DFT results

We ran HSE06 on hexagonal MgSiB$_{4}$ (space group P6/mmm, No. 191) and found that its electronic DOS in a window of about ±0.2 eV centered on the Fermi energy is 0.121 states/eV per atom.
When hexagonal CsSrCO$_{3}$F (space group P-6m2, No. 187) (-1% (11-20) biaxial strain) is calculated with TASK (remark: doubtful), the directional harmonic mean hole mass ⟨1/m$_{h}$*⟩⁻¹ is 2.415 m_e.